With MACE-MPA-0 (machine-learned potential), we obtain for Ni2InSb (space group #4) a lowest ω_opt(Γ) (< 0 if imaginary) of 50.49 cm-1. Calculations on a sheet of NbSe2 with GGA-PBE yield a lowest ω_opt(Γ) (< 0 if imaginary) of 124.4 cm-1. Calculations on In2GaAlO6 (space group #187) (-1% (0001) biaxial strain) with GGA-PBE yield a lowest ω_opt(Γ) (< 0 if imaginary) of 85.13 cm-1. With CHGNet 0.3.0+D3(BJ) (machine-learned potential), we obtain for rutile SnO2 (uniaxial [001] strain of -0.75%) a lowest ω_opt(Γ) (< 0 if imaginary) of 74.31 cm-1. Calculations on a 2D sheet of WReO6 (both in-plane lattice constants changed by +4.8%) with PET-MAD-S 1.6 (machine-learned potential) yield a lowest ω_opt(Γ) (< 0 if imaginary) of -232.0 cm-1. With DFT-LDA, we obtain for TlSe-type TlInTe2 a lowest ω_opt(Γ) (< 0 if imaginary) of 19.38 cm-1. Calculations on Nb2CN (space group #25) (+2% (100) biaxial strain) with GGA-PBE yield a lowest ω_opt(Γ) (< 0 if imaginary) of 171.4 cm-1. Calculations on NaBiS2 (space group R-3m) with GGA-PBE yield a lowest ω_opt(Γ) (< 0 if imaginary) of 80.88 cm-1. Calculations on orthorhombic BaF2 (space group Pnma) with PET-OMAD-S (machine-learned potential) yield a lowest ω_opt(Γ) (< 0 if imaginary) of 37.62 cm-1. With SevenNet-l3i5 (machine-learned potential), we obtain for Mn3Ni3BiP2 (space group P-6) a lowest ω_opt(Γ) (< 0 if imaginary) of 63.51 cm-1. Calculations on CdHgS2 (space group R3m) (+0.5% uniaxial strain along [11-20]) with GGA-PBE yield a lowest ω_opt(Γ) (< 0 if imaginary) of 31.49 cm-1. With GGA-PBEsol, we obtain for a 2D sheet of MoS2 a lowest ω_opt(Γ) (< 0 if imaginary) of 284.9 cm-1. With PET-MAD-S 1.6 (machine-learned potential), we obtain for InGaAl2Sb4 (space group #8) a lowest ω_opt(Γ) (< 0 if imaginary) of 39.39 cm-1. With PET-MAD-S 1.6 (machine-learned potential), we obtain for Ge5Si (space group P3m1) (+1% biaxial strain in the (0001) plane) a lowest ω_opt(Γ) (< 0 if imaginary) of 56.98 cm-1. Calculations on CrTaO2S2 (space group #65) with MACE-MPA-0 (machine-learned potential) yield a lowest ω_opt(Γ) (< 0 if imaginary) of 61.94 cm-1. Calculations on ordered In0.75Ga0.25P (space group #8) with GGA-PBEsol yield a lowest ω_opt(Γ) (< 0 if imaginary) of 53.85 cm-1. With PET-OMat-S (machine-learned potential), we obtain for Hf4TiGeSi2O16 (space group P-4m2) a lowest ω_opt(Γ) (< 0 if imaginary) of 74.71 cm-1. With MACE-MPA-0 (machine-learned potential), we obtain for CsBa2AsCl2 (space group #187) (uniaxial [11-20] strain of +2.25%) a lowest ω_opt(Γ) (< 0 if imaginary) of 28.29 cm-1. With GGA-PBEsol, we obtain for fluorite-type CoSi2 (space group #225) (-2% (001) biaxial strain) a lowest ω_opt(Γ) (< 0 if imaginary) of 323.2 cm-1. With MACE-MPA-0 (machine-learned potential), we obtain for CdZnSiGeO6 (space group #146) a lowest ω_opt(Γ) (< 0 if imaginary) of 86.58 cm-1. With MACE-MPA-0 (machine-learned potential), we obtain for ordered Hf0.6Zr0.4N (space group #166) a lowest ω_opt(Γ) (< 0 if imaginary) of 70.63 cm-1. With SevenNet-l3i5 (machine-learned potential), we obtain for Cs2NaFeF6 (space group Fm-3m) a lowest ω_opt(Γ) (< 0 if imaginary) of 73.82 cm-1. Calculations on Y6PbSn (space group #123) with GGA-PBE yield a lowest ω_opt(Γ) (< 0 if imaginary) of 63.81 cm-1. Calculations on InAlPAs (space group #160) with PET-OMat-S (machine-learned potential) yield a lowest ω_opt(Γ) (< 0 if imaginary) of 67.12 cm-1. Calculations on hexagonal WSi2 (space group #180) (-2.4% (0001) biaxial strain) with GGA-PBE yield a lowest ω_opt(Γ) (< 0 if imaginary) of 153.3 cm-1. Calculations on ZrTaSi2 (space group R-3m) with GGA-PBE yield a lowest ω_opt(Γ) (< 0 if imaginary) of 136.4 cm-1. Calculations on ordered Sn0.5Ge0.5Se (space group #8) with MACE-MPA-0 (machine-learned potential) (remark: doubtful) yield a lowest ω_opt(Γ) (< 0 if imaginary) of 22.58 cm-1. With PBE+D3(BJ), we obtain for TaMoSe4 (space group #187) a lowest ω_opt(Γ) (< 0 if imaginary) of 24.43 cm-1. Calculations on ordered Sn0.5Si0.5O2 (space group #173) with GGA-PBE yield a lowest ω_opt(Γ) (< 0 if imaginary) of -64.79 cm-1. With GGA-PBE, we obtain for MgYAuPb (space group #216) (biaxially strained by +2% in the (001) plane, cell otherwise fixed) a lowest ω_opt(Γ) (< 0 if imaginary) of 41.01 cm-1. Calculations on GaP (space group #166) (-1% (11-20) biaxial strain) with r2SCAN meta-GGA yield a lowest ω_opt(Γ) (< 0 if imaginary) of 74.04 cm-1, an average high-frequency dielectric constant of 10.88 and a zero-frequency electronic refractive index (directional average) of 3.298. Experiment gives unstrained GaP (F-43m) a refractive index of 3.31 (typical value). Experiment gives unstrained GaP (zincblende, F-43m) an electronic permittivity of 9.04. Calculations on cubic BaTiO3 (uniaxial [110] strain of -2.4%) with rigid-ion Morse (force field) yield a lowest ω_opt(Γ) (< 0 if imaginary) of 188.6 cm-1.